[r2SCAN+rVV10] Ba4OCl6 in P63mc: formation energy = -3.05 eV/atom
[r2SCAN+rVV10] NaFeF3 in Pnma: formation energy = -2.64 eV/atom
[r2SCAN meta-GGA] lanthanum metaborate (LaB₃O₆) in Cc, #9: formation energy = -2.92 eV/atom
[r2SCAN meta-GGA] Ir₄Os₂Hf₂B in I4/mmm, #139: formation energy = -0.74 eV/atom
[r2SCAN+rVV10] ThGaI in P3̄m1, #164: formation energy = -1.04 eV/atom
[r2SCAN meta-GGA] KB₂AsO₆ in Cc, #9: formation energy = -2.07 eV/atom
[DFT (PBE)] Zr4Os5Si3 in Amm2: formation energy = -0.53 eV/atom
[r2SCAN meta-GGA] Ga₃RuNi₂Y₃ in P6̄2m, #189: formation energy = -0.59 eV/atom
[r2SCAN+rVV10] Na₄AsI in P4/mmm, #123: formation energy = -0.82 eV/atom
[PBE+U] VCrFeO₇ in R3, #146: formation energy = -1.94 eV/atom
[rev-vdW-DF2] Tl2SiS3 in P-1: formation energy = -0.62 eV/atom
[r2SCAN+rVV10] Zn₃RbSb₃ in Pm3̄n, #223: formation energy = -0.19 eV/atom
[r2SCAN meta-GGA] RbPt2S3 in R-3m: formation energy = -0.82 eV/atom
[PBE0] K₂Mg(CO₃)(HCO₃)₂·H₂O in P1, #1: formation energy = -1.60 eV/atom
[r2SCAN+U] CoO in P63/mmc: formation energy = -1.13 eV/atom; vs lab value: CoO (cubic, Fm-3m): formation enthalpy = -239.3 kJ/mol (298 K)
[r2SCAN meta-GGA] Ca6Au2Pb in Immm: formation energy = -0.63 eV/atom